Compound & Symmetry & Functional & Average of the 17 shortest interatomic distances from the Mg site [Å] \\
\hline
Mg2CdAuZn4 & Pm, #6 & r²SCAN & 3.238 \\